{"compound": "copper", "space_group": "Fm-3m, No. 225", "system": "decohesion at a (111) layer of sulfur atoms substituting for copper, 9.04 S atoms/nm² (1 per 2 primitive surface cells), charge-neutral supercell, cleaved between atomic layers 2.06 Å apart", "method": "RPBE on rescaled r2SCAN geometries", "remark": "not checked against measurements", "relaxed work of separation (both faces together) [J/m²]": 0.699}
{"compound": "zirconium disilicide", "space_group": "Cmcm, No. 63", "system": "decohesion between adjacent (001) planes, C49 (axes c < a < b), 1.83 Å gap between the separated planes, Zr plus Si outermost on each side", "method": "r2SCAN meta-GGA", "remark": "not checked against measurements", "relaxed work of separation (both faces together, in the 1×1 cell) [J/m²]": 3.05, "rigid work of separation (both faces together, unrelaxed) [J/m²]": 3.45, "peak traction (in rigid separation) [GPa]": 30.2, "opening at the peak traction [Å]": 0.55, "rigid work of separation per broken bond [eV]": 0.66}